DFT results

r2SCAN meta-GGA predicts that Ca on Ga's site next to Ge on Ga's site in wurtzite GaN (space group P63mc) (charge 0, atom: Ca with 4 N at 2.22 to 2.25 Å, part of the defect) has a Bader charge of Ca (ground state) of 1.43 e.
r²SCAN+rVV10 gives one Ca atom on free-standing monolayer 1H-MoSe2 with two neighbouring empty Se columns (where it lands) a Bader charge of Ca of 1.48 e, a Hirshfeld moment of Ca of 0.00 μB, a net spin moment of 0.0 μB, a shortest Ca-Se distance of 2.75 Å and a shortest Ca-Mo distance of 3.12 Å.
r2SCAN meta-GGA predicts that vacancy-assisted Ca migration in WC (space group P-6m2, no. 187) (substituting for W, as a complex with a vacant W site) has a Bader charge of Ca (at the transition state) of 1.24 e, a magnetic moment of Ca (at the transition state) of 0 μB, a relaxation volume (at the transition state) of 6.9 Å³, a shortest Ca-C distance (at the transition state) of 2.26 Å and a shortest Ca-W distance (at the transition state) of 2.85 Å.